When monoclinic Ti6CoNi5 [#12] is calculated with vdW-DF2 (remark: doubtful: it includes the strain energy of another functional's geometry), the energy of mixing from TiCo and TiNi in the Immm structure is 4.343 meV/atom.